DFT results

According to SevenNet-0 (machine-learned potential), Ba2MgGa2As4 in C2/m has a bulk modulus K of 38 GPa.
According to MACE-MPA-0 (machine-learned potential), the CoNi3(11-20) surface in R-3m (6.1 Å slab) has a specific surface energy of 2.80 J m⁻².
At the HSE level, ZrCoPt2 in I4/mmm shows a near-Fermi-level density of states (DOS, window half-width ≈ 0.2 eV) of 0.340 states/eV per atom, a spin polarization near EF of -8.51 % and a maximum site-projected spin moment of 2.303 Bohr magnetons.
At the HISS level, a (11-20) slab of Zr3O (≈11 Å thick, Zr → Hf substitution at the outermost Zr sites) (remark: doubtful: this k-mesh is coarse for a metal) shows a WF of 3.51 eV.
According to GGA-PBEsol, CoS2 in Pa-3 has a net magnetic moment μ of 0.28 μB per atom. When it is measured, the saturation moment per atom is 0.31 μB.
According to r²SCAN, YSc4In3N8 in Cm has a computed widest DOS gap near the Fermi level EF of 1.750 eV and a computed gap between the highest occupied and lowest unoccupied levels of 1.750 eV.
According to HSE, VHf2Se4S2 in C2/m (remark: doubtful) has a computed electronic band gap of 0.26 eV.
At the GGA-PBEsol level, a Zr-for-Hf substitution in HfNb3WC5 in R3m (1 out of 4) (remark: doubtful: the cells may differ in a second way, such as a distortion that only some of them made, so their differences needn't come from the stated change) shows an energy of substitution of 0.14 eV.
At the HSE level, Li substituting for Nb in Nb3S4 in P63/m (1 in 12) shows an energy of substitution of 0.59 eV.
According to r²SCAN, a Ga-for-Zn substitution (8-fold site) in YNiZn4 in P-6m2 (doped with 4.17% gallium) has an a of 5.134 Å, a lattice parameter c of 4.148 Å, an average distance from the dopant site to its 8 nearest neighbors of 2.575 Å and a per-atom volume change ΔV/V0 of 0.128 %.
At the GGA-PBEsol level, a Cu-for-Sc substitution in scandium monotelluride in P63/mmc (1 out of 16) shows a near-Fermi-level density of states (DOS, window half-width ≈ 0.4 eV) of 0.576 states/eV per atom.
According to GGA-PBEsol, the (100) surface of AgCu2Al2 in P4/mbm (3.6 Å film) has a WF of 4.15 eV.
According to SevenNet-0 (machine-learned potential), the (110) surface of V5MnFe4 in P4/mmm (8.0 Å film) has a specific surface energy of 2.00 J m⁻².
According to PET-MAD-S 1.6 (machine-learned potential), B3NPAs in Cm has a lowest zone-centre optic mode frequency (negative when imaginary) of 151.0 cm^-1.
At the r²SCAN level, CuAg3P4Se4 in Pm shows a formation energy of -0.10 eV atom⁻¹.
At the r²SCAN+D3(BJ)-ATM level, the CaMgCu(10-10) surface in P-62m (19.5 Å slab) shows a specific surface energy of 0.97 J m⁻².
According to AM05, the Co2NiSi3(11-20) surface in P-3m1 (7.8 Å slab) has a WF of 4.70 eV.
According to GGA-PBEsol, MnIr3Al2 in P-3m1 has a lowest zone-centre optic mode frequency (negative when imaginary) of 131.8 cm^-1.
At the r²SCAN+rVV10 level, a freestanding sheet of InSiS3 in C2/m (1-layer) shows a hole eff. mass (directional harmonic avg.) of 0.838 m_0.
According to GGA-PBEsol, FeAlGe in P42/mmc has a formation energy of -0.22 eV atom⁻¹.
At the r²SCAN level, the WPd2Ag(110) surface in P4/mmm (5.9 Å slab) shows a near-Fermi-level density of states (DOS, window half-width ≈ 0.2 eV) of 0.481 states/eV per atom.
According to r²SCAN+rVV10, the (010) surface of NbNiGe in Pnma (3.7 Å film) has a specific surface energy of 2.37 J m⁻².
According to GGA-PBEsol, Ca9Te2SeC9 in P-62m has a hole eff. mass (directional harmonic avg.) of 0.437 m_0, a GH of 26.00 GPa, an E_Hill of 68.04 GPa, a highest phonon frequency at q = 0 for the cell used in the calculation of 1712 cm^-1, a median optical transition energy E_med of 4.514 eV and a formation energy referenced to the P-6m2 phases of Ca3SeC3 and Ca3TeC3 of 2.643 meV atom⁻¹.
At the GGA-PBEsol level, La3Y2 in R-3m shows an elastic tensor component C33 of 69.94 GPa, an elastic tensor component C44 of 16.72 GPa, a Poisson's ratio (Voigt–Reuss–Hill average) of 0.251, a polycrystalline longitudinal sound velocity of 3.134 km s⁻¹, a transverse acoustic velocity vT in polycrystalline form of 1.806 km s⁻¹ and a Debye temperature from elastic constants of 186.5 K. Measurements on La0.60Y0.40 (alloy, dhcp, P63/mmc) find a Debye temperature of 175 K.